Simulation summary

Nb<sub>2</sub>Mg<sub>2</sub>O<sub>7</sub> (space group P-1)
functional: HSE06
high-frequency dielectric constant ε<sub>∞</sub>: 3.57
refractive index n: 1.89
birefringence δ: 0.112
sub-bandgap reflectance: 0.095
electronic part of the polarisability (α<sub>el</sub>): 15.4 Å³ per formula unit

WBi<sub>6</sub>O<sub>12</sub> (space group R-3)
functional: r2SCAN+rVV10 and r2SCAN
frequency of the strongest Raman-active phonon: 146 1/cm
area fraction of the most intense Raman line in per cent: 21
Raman efficiency dS/dΩ of the most intense line: 1200 ×10⁻⁹ per cm per sr
Raman scattering efficiency integrated over the whole spectrum: 6000 ×10⁻⁹ per cm per sr
average high-frequency dielectric constant ε<sub>∞</sub>: 6.19

Ni<sub>2</sub>Sr<sub>3</sub>O<sub>6</sub> (space group R-3c)
functional: r2SCAN+U and HSE06
static k value: 12.6

zirconium phosphate sulfate (space group Cc)
functional: r2SCAN
high-frequency dielectric constant ε<sub>∞</sub>: 2.78
ε<sub>ionic</sub>: 5.33
refractive index n: 1.67
birefringence δ: 0.028
sub-bandgap reflectance: 0.063
electronic part of the polarisability (α<sub>el</sub>): 23.3 Å³ per formula unit